| formula | space group | functional | largest long-lived d-shell local moment in the paramagnetic state [Bohr magnetons] | largest unscreened (instantaneous) d-shell local moment [Bohr magnetons] | quasi-particle mass in units of the bare band mass |
|---|---|---|---|---|---|
| monoclinic cupric sulfide | C2/c, monoclinic | PBEsol+DMFT | 0.026 | 0.498 | 1.021 |
| hexagonal Hf₂MoSe₄Te₂ | P-6m2, hexagonal | PBEsol+DMFT | 0.123 | 1.802 | 1.054 |